Calculated properties

1. PaPuO₄ (protactinium plutonium oxide) (I4₁/amd): r2SCAN saturation magnetisation μ_0M_s 0.72 T
2. intermetallic Fe₃Ni (Pm3̄n): r2SCAN saturation magnetisation μ_0M_s 2.28 T, degree of spin polarisation at the Fermi energy -66 %
3. intermetallic Ba₃Mg (Cmcm): r2SCAN saturation magnetisation μ_0M_s 0.012 T, degree of spin polarisation at the Fermi energy -3 %
4. Ca₂PtPuO₆ (calcium platinum plutonium oxide) (C2/m): r2SCAN+U saturation magnetisation μ_0M_s 0.17 T
5. Pu₃Br₃F₅ (P6̄2m): r2SCAN+rVV10 saturation magnetisation μ_0M_s 0.70 T, degree of spin polarisation at the Fermi energy 100 %
6. Ba₂PaBr₈ (barium protactinium bromide) (C2/m): r2SCAN+rVV10 saturation magnetisation μ_0M_s 0.027 T
7. WFe2 (Fd-3m): r2SCAN saturation magnetisation μ_0M_s 1.51 T, degree of spin polarisation at the Fermi energy 16 %
8. Ni₅ZrO₁₀B₂ (Pmc2₁): r2SCAN+U saturation magnetisation μ_0M_s 0.13 T
9. InNp₂Cl₈ (indium neptunium chloride) (C2/m): r2SCAN+rVV10 saturation magnetisation μ_0M_s 0.29 T, degree of spin polarisation at the Fermi energy 100 %
10. intermetallic La₃RhGa (C2/m): r2SCAN saturation magnetisation μ_0M_s 0.012 T, degree of spin polarisation at the Fermi energy -12 %
11. K₂PaNpSe₄ (potassium protactinium neptunium selenide) (P2/m): r2SCAN+rVV10 saturation magnetisation μ_0M_s 0.30 T, degree of spin polarisation at the Fermi energy 100 %
12. TiMnAs2 (P-3m1): r2SCAN saturation magnetisation μ_0M_s 0.70 T, degree of spin polarisation at the Fermi energy -1 %
13. C₈H₁₀CuN₄O₆ (P1̄): r2SCAN+rVV10 saturation magnetisation μ_0M_s 0.044 T
14. Tl₃CeBi₂S₆ (thallium cerium bismuth sulfide) (C2/m): r2SCAN+rVV10 saturation magnetisation μ_0M_s 0.036 T
15. FeCo14Ni (Amm2): r2SCAN saturation magnetisation μ_0M_s 1.94 T, degree of spin polarisation at the Fermi energy -54 %
16. La12Co6Sn (Im-3): r2SCAN saturation magnetisation μ_0M_s 0.012 T, degree of spin polarisation at the Fermi energy -1 %
17. intermetallic Ni₂Rh₃Pt₄ (C2/m): r2SCAN saturation magnetisation μ_0M_s 0.51 T, degree of spin polarisation at the Fermi energy -15 %
18. intermetallic La₆Ga₂Sn (Immm): r2SCAN saturation magnetisation μ_0M_s 0.025 T, degree of spin polarisation at the Fermi energy 17 %
19. dimethylammonium trichlorocuprate (P1̄): r2SCAN+rVV10 saturation magnetisation μ_0M_s 0.034 T
20. intermetallic FeCo₂ (P2/m): r2SCAN saturation magnetisation μ_0M_s 2.29 T, degree of spin polarisation at the Fermi energy -63 %
21. SrAcCu₂F₈ (strontium actinium copper fluoride) (I4̄): r2SCAN saturation magnetisation μ_0M_s 0.063 T, degree of spin polarisation at the Fermi energy -100 %
22. Sr2InSnO6 (P21/c): r2SCAN saturation magnetisation μ_0M_s 0.084 T, degree of spin polarisation at the Fermi energy -100 %
23. AcPdPtO6 (P-31c): r2SCAN saturation magnetisation μ_0M_s 0.086 T, degree of spin polarisation at the Fermi energy -78 %
24. BePuF₅ (beryllium plutonium fluoride) (C2/c): r2SCAN saturation magnetisation μ_0M_s 0.49 T
25. intermetallic Mg₂Pd₁₃ (P1̄): r2SCAN saturation magnetisation μ_0M_s 0.11 T, degree of spin polarisation at the Fermi energy -45 %
26. V3WFe2 (P4/mmm): r2SCAN saturation magnetisation μ_0M_s 0.23 T, degree of spin polarisation at the Fermi energy 30 %
27. CaMnTi₈P₁₂O₄₈ (R3̄): r2SCAN+U saturation magnetisation μ_0M_s 0.065 T
28. LiAc₂PdO₆ (lithium actinium palladium oxide) (P2₁/c): r2SCAN saturation magnetisation μ_0M_s 0.093 T, degree of spin polarisation at the Fermi energy -100 %
29. Sr₃ScHf₂O₉ (strontium scandium hafnium oxide) (P3̄m1): r2SCAN saturation magnetisation μ_0M_s 0.056 T, degree of spin polarisation at the Fermi energy -85 %
30. NaBaVF6 (P312): r2SCAN+U saturation magnetisation μ_0M_s 0.16 T
31. Ce3BiO4 (P4/mmm): r2SCAN+U saturation magnetisation μ_0M_s 0.16 T, degree of spin polarisation at the Fermi energy 86 %
32. Ni₇SnP₂ (nickel tin phosphide) (I4/mmm): r2SCAN saturation magnetisation μ_0M_s 0.026 T, degree of spin polarisation at the Fermi energy -1 %